Computed values

When the reaction OH* + phenol → OPh* + H2O on non-crystalline SiO$_2$ with 4.1 surface OH groups per square nanometer (surface cell area 1.45 nm², p = 10 Pa) is calculated with transition-state theory on r2SCAN+rVV10 (remark: this method missed its lab check on sticking probabilities; one patch of a glass that a learned potential made; the adsorbed and transition states count from slightly different forms of the surface; the slab has a lower form), the log10 of the net rate per site in s⁻¹, ignoring competing reactions (150 °C) is -4.9, the log10 of the net rate per site in s⁻¹, ignoring competing reactions (250 °C) is -4.1, the log10 of the net rate per site in s⁻¹, ignoring competing reactions (350 °C) is -3.6 and the log10 of the net rate per site in s⁻¹, ignoring competing reactions (450 °C) is -3.2.